ZnBeS2 [R3m]
functional: r2SCAN
enthalpy of formation: -1.05 eV per atom

In2V2O7 [C2/m]
functional: r²SCAN+U
remark: the magnetic order is undecided
net spin moment: 0.18 Bohr magnetons per atom

Ni8ScP2 [C2/m, monoclinic]
functional: r2SCAN
enthalpy of formation: -0.51 eV per atom

Mn2MoB4 [Immm, orthorhombic], (013) slab
functional: r2SCAN
E_vac − E_F: 3.96 eV

rutile magnesium fluoride [P42/mnm, tetragonal]
functional: r2SCAN
average sound velocity v_m: 4.56 km/s
maximum sound velocity over all directions: 8.34 km/s
min. single-crystal sound speed (all directions): 2.75 km/s
characteristic acoustic impedance of the polycrystalline material: 23.8 MRayl
amorphous limit of the lattice thermal conductivity at 300 K from the Cahill model: 1.39 W m-1 K-1

Ta2Ti4C5 [C2/m, monoclinic], (131) slab
functional: r2SCAN
E_vac − E_F: 3.86 eV

NbTa2C2 [C2/c, monoclinic]
functional: the Boltzmann equation for a metal (r²SCAN, scaled by Ziman's formula, with PBEsol's spin-orbit correction)
phonon contribution to the resistivity at 77 K from Ziman's formula with the r2SCAN functional and any spin-orbit coupling (SOC) correction: 2.84 uOhm cm

Ru7Lu4Ge6 [Im-3m, cubic]
functional: r2SCAN
enthalpy of formation: -0.65 eV per atom

CdBaAsF [P4/nmm, tetragonal], temperature: 300, mass of: Cd, mass: 65.4
functional: Boltzmann equation in the hybrid HSE06, with Cd's mass set to 65.4
coherence fraction κ_C/κ_L at 300 K (HSE06 phonon BTE, one element's mass changed): 4.09 %
four-phonon scattering fraction for heat-carrying phonons at 300 K (BTE, HSE06, one element's mass changed): 7.5 %
Λ_50% of κ_L accumulation (300 K, BTE, HSE06, one element's mass changed): 23.1 nm
a-axis phonon thermal conductivity κ_ph at T = 300 K from HSE06 Boltzmann transport with one element's mass artificially changed: 3.43 W m-1 K-1
b-axis lattice thermal conductivity κ_lat at 300 K with mass substitution on one element (HSE06, phonon BTE): 3.43 W m-1 K-1
c-axis lattice thermal conductivity κ_l at T = 300 K from Boltzmann transport with the HSE06 hybrid functional and a modified mass for one element: 2.07 W m-1 K-1

InSbSe [Pm, monoclinic], (010) slab
functional: r²SCAN+rVV10
remark: perhaps lowered by a distortion
surface energy: 0.70 J m-2

SiS [Cmc21]
functional: G₀W₀@r²SCAN, with spin-orbit coupling where it matters, averaged at 300 K, over all directions
average electron effective mass m_e* from G0W0: 0.361 m₀

V2Pt4O9 [C2/c, monoclinic]
functional: r²SCAN+U
cell volume per atom: 12.3 A^3/atom

diphosphorus pentoxide [Fdd2, orthorhombic]
functional: r2SCAN
computed energy band gap: 6.42 eV
experimental value: P2O5 (amorphous): optical gap = 8.6 eV (UV absorption edge)

lutetium nickelate [Pnma, orthorhombic], (101) slab
functional: r2SCAN
surface energy: 1.77 J m-2

Zn2HgSeS2 [Cmc21, orthorhombic]
functional: r²SCAN+rVV10
net spin moment: 0.00 Bohr magnetons per atom

sulvanite NbCu3Te4
functional: HSE06 with spin-orbit coupling
overall single-axis fraction of the CBM spin texture (HSE06): 33 %
difference between the minimum direct gap and the fundamental gap (HSE06+SOC): 0.64 eV
valley splitting Δ_v of the valence band edge at the HSE06 level: 0.000 meV
Rashba character of the spin texture around the conduction band minimum in HSE06: 0.00 %